Calculated properties

Compound & Symmetry & System & Method & Density of states within about 0.2 eV of the Fermi level [states/eV per atom] & Energy relative to the unstrained cell [meV/atom] & Uniaxial stress, positive in tension [GPa] \\
\hline
Ti3Pt4 & No. 139 & uniaxially strained by +0.8% along [100] & PBEsol & 0.798 & 0.161 & 0.436 \\